DFT results

The reaction Mo(MeCp)(CO)2(NO) → O* + C8H7MoNO2* (Mo(MeCp)(CO)2(NO) = dicarbonyl(methylcyclopentadienyl)(nitrosyl)molybdenum) at a full inhibitor layer of acetylacetone (enol) (bound by Hacac → C5H7O2* + ½ H2; 3.3 per nm²), less one molecule per cell, on bare Mo(110) slab (1.54 nm² cell) was studied in rev-vdW-DF2//r2SCAN+rVV10 (remark: not checked against measurements; a spectator ligand has slipped on or left its metal), where its ΔE, separated reactants → adsorbed products equals -3.59 eV.

Within PBE0-D3(BJ) on r2SCAN+rVV10 geometries, the reaction Si-O + H2O → Si-OH + H-O of one molecule with one Si-O bond in phosphorus-doped oxide (PSG) with 1 P per 8 Si (Si32P4O74 cell) (at one 1.63 Å bond picked for a low transition state, with the attacked Si bonded to 4 O, and the leaving O to 2 Si at an angle of 126° to the bond) (remark: the same calculation in r2SCAN+rVV10 missed its lab check on reaction energies; the glass is a bond-switching model) is found to have an energy of the product minus that of the free molecule plus the empty glass of -0.47 eV.

Within RPBE//rev-vdW-DF2, the reaction HI* + O* → OH* + I* on Si-terminated tetragonal WSi2(112) (remark: not checked against measurements; the surface itself rearranges) is found to have a reaction energy for separately adsorbed reactants and products of -1.94 eV.

The reaction O-H* + HfCpCl3 → O-Hf(C5H5)Cl2* + HCl (HfCpCl3 = trichloro(cyclopentadienyl)hafnium) on methylated amorphous SiO2 with 2.8 × 10¹⁴ Si-CH3/cm² and 1.4 × 10¹⁴ OH/cm² (SiOCH model) (1.45 nm² cell) was studied in optB88-vdW//r2SCAN+rVV10 (remark: not checked against measurements; one patch of a glass that a learned potential made; the slab may have a lower form), where its ΔE, separated reactants → adsorbed products equals -0.80 eV, its ΔEr for non-interacting reactants going to non-interacting products equals -0.41 eV and its E_des of the gaseous product equals 0.39 eV.

Within optB88-vdW//rev-vdW-DF2, Ta(NH2)I3* → Ta(NH2)I2* + I* on the N-terminated ε-TaN(10-11) surface (remark: this method puts whole depositions too far uphill) is found to have a reaction energy for separately adsorbed reactants and products of -0.54 eV.

the dissociation of adsorbed cyclo[CH(SiH)CHCHCHCH] into adsorbed Cp and SiH on the Si-terminated (112) surface of tetragonal MoSi2 was studied in r2SCAN+rVV10//rev-vdW-DF2 (remark: not checked against measurements; the surface itself rearranges), where its reaction energy for separately adsorbed reactants and products equals 0.13 eV.

Within rev-vdW-DF2, MoO2Cl2_ads → MoO2Cl_ads + Cl_ads on silicon-terminated Mo5Si3(110) (remark: this method puts whole depositions too far uphill) is found to have a reaction energy for separately adsorbed reactants and products of -0.79 eV.

Within RPBE//rev-vdW-DF2, C2H4_ads → CH2CH_ads + H_ads on silicon-terminated NbSi2(10-12) (remark: not checked against measurements) is found to have a reaction energy for separately adsorbed reactants and products of -0.10 eV.

Within r2SCAN+rVV10//rev-vdW-DF2, the reaction CH2CHCH* → CHCHCH* + H* on Al/Co-terminated CoAl(110) (remark: not checked against measurements; the slab's lower magnetic state isn't used) is found to have a reaction energy for separately adsorbed reactants and products of -0.30 eV.

Within r2SCAN+rVV10, the reaction MoO2Cl2 → MoO2Cl* + Cl* at a full inhibitor layer of trimethoxy(propyl)silane (bound by Si(nPr)(OMe)3 + H* → SiC5H13O2* + CH4O; 2.5 per nm²) on amorphous HfO2 with 6.7 OH per nm² (1.19 nm² cell) (remark: not checked against measurements; in the adsorbed product the ligand only bridges to the surface; one patch of a glass that a learned potential made) is found to have a ΔE, separated reactants → adsorbed products of -1.28 eV.

Within r2SCAN+rVV10//rev-vdW-DF2, the surface reaction RhH(PF3)* → Rh(PF3)* + H* on the Si-terminated MnP-type RhSi(011) surface (axes b < a < c) (remark: this method puts whole depositions too far uphill) is found to have a reaction energy for separately adsorbed reactants and products of 0.20 eV.

The etch step (*N)2(*NH)SiF + ClF3(g) → (*N)2SiF2 + *NH(ClF2) (ClF3 breaking the Si-N back bond (to *NH)) on β-Si3N4(0001) with 6.0 NH2 and 6.0 NH per nm² (1.50 nm² cell) was studied in RPBE//r2SCAN+rVV10 (remark: not checked against measurements; other bonds change too), where its reaction energy relative to the separated reactants, at the most favorable site found equals 3.37 eV.

SiCl3F(ads) → SiCl2F(ads) + Cl(ads) on Si-terminated C54-phase TiSi2(111) was studied in rev-vdW-DF2 (remark: not checked against measurements), where its reaction energy for separately adsorbed reactants and products equals -0.62 eV.

C2H2* dissociation to 2 CH* on Rh(111) pre-covered with 15.9 Zn atoms/nm² (1.01 nm² cell) was studied in optB88-vdW//rev-vdW-DF2 (remark: not checked against measurements), where its reaction energy for separately adsorbed reactants and products equals 2.00 eV.

Within rev-vdW-DF2 on r2SCAN+rVV10 geometries, the reaction Si-O + HBr → Si-Br + H-O of one molecule with one Si-O bond in carbon-doped oxide (SiCOH) with two CH3 for every three Si (amorphous Si27C18O45H54 model) (at one 1.65 Å bond picked for a low transition state, with the attacked Si bonded to 3 O and 1 C, and the leaving O to 2 Si at an angle of 127° to the bond) (remark: the same calculation in r2SCAN+rVV10 missed its lab check on reaction energies; the glass is a bond-switching model) is found to have an energy of the product minus that of the free molecule plus the empty glass of 0.16 eV.

The reaction O-[C3H9Si]* + MoO2Cl2 → O-MoOCl2(O[C3H9Si])* at a full inhibitor layer of (dimethylamino)trimethylsilane (bound by SiMe3(NMe2) + H* → SiC3H9* + C2H7N; 2.5 per nm²), less one molecule per cell, on amorphous Si2N2O surface terminated with 1.7 NH2, 3.4 OH and 3.4 NH groups per nm² (1.18 nm² cell) was studied in rev-vdW-DF2//r2SCAN+rVV10 (remark: not checked against measurements; its edge-sharing tetrahedra may be unusually reactive; one patch of a glass that a learned potential made; the slab has a lower form), where its ΔE, separated reactants → adsorbed products equals -0.20 eV.

the reaction AlCl2F* → AlClF* + Cl* on Al-terminated γ-TiAl(110) was studied in rev-vdW-DF2 (remark: this method puts whole depositions too far uphill), where its reaction energy for separately adsorbed reactants and products equals 0.26 eV.

*CHCHC → *CCHC + *H over Ni(111) was studied in optB88-vdW//rev-vdW-DF2 (remark: not checked against measurements), where its reaction energy for separately adsorbed reactants and products equals 0.19 eV.

Within r2SCAN+rVV10, the reaction [C4H10O3P]H* + Ru(EtCp)2 → [C4H10O3P]Ru(EtCp)* + EtCpH (Ru(EtCp)2 = bis(ethylcyclopentadienyl)ruthenium) at a full inhibitor layer of butylphosphonic acid (bound by BuPO3H2 + OH* → PC4H10O3* + H2O; 4.5 per nm²), less one molecule per cell, on hydroxylated monoclinic ZrO2(-111), with 4.5 bridging OH per nm² (1.33 nm² cell) (remark: not checked against measurements; the reference layer relaxed to a lower form) is found to have a ΔE, separated reactants → adsorbed products of 0.95 eV and a ΔEr for non-interacting reactants going to non-interacting products of 2.11 eV.

Within ωB97M-V//r2SCAN+rVV10, the reaction Si-H* + HfCl4 → Si-Cl* + HfHCl3 on H-terminated 4H-SiC(0001) (one H per surface Si atom) (0.98 nm² cell) (remark: not checked against measurements; on the hexagonally stacked one of this polytype's two terraces; other bonds change too) is found to have a ΔE, separated reactants → adsorbed products of 0.68 eV, a ΔEr for non-interacting reactants going to non-interacting products of 0.89 eV and an E_des of the gaseous product of 0.21 eV.

Within r2SCAN on r2SCAN+rVV10 geometries, the reaction B-O + H2 → B-H + H-O of one molecule with one B-O bond in BPSG with an atomic ratio B:P:Si = 3:2:14 (modeled as Si28B6P4O75) (mean over 3 typical bonds) (remark: the same calculation in r2SCAN+rVV10 missed its lab check on reaction energies; the glass is a bond-switching model; at some sites the attacked bond doesn't fully break) is found to have an energy of the product minus that of the free molecule plus the empty glass of 0.95 eV.

Within optB88-vdW//rev-vdW-DF2, W(CH3)Br* dissociation into WBr* and CH3* on W(110) (remark: this method puts whole depositions too far uphill) is found to have a reaction energy for separately adsorbed reactants and products of 0.20 eV.

Within optB88-vdW//rev-vdW-DF2, the surface reaction Rh(CH3C(CH2)CH3)(PF3)2(ads) → Rh(PF3)2(ads) + CH3C(CH2)CH3(ads) on RhAl(110) with mixed Al/Rh termination (remark: this method puts whole depositions too far uphill; a bond is so stretched that an adsorbate may be little more than its pieces) is found to have a reaction energy for separately adsorbed reactants and products of -0.42 eV.

the reaction CH3CCCCH3* → CH3CC* + CH3C* on Al-terminated RuAl(100) was studied in optB88-vdW//rev-vdW-DF2 (remark: not checked against measurements), where its reaction energy for separately adsorbed reactants and products equals 1.19 eV.